Simulation summary

Q: What does r2SCAN give for Ca2YPt (No. 99)?
A: The field gradient Vzz (Pt) is -1.80 ×10²¹ V/m² and the field gradient's asymmetry (Pt) is 0.00.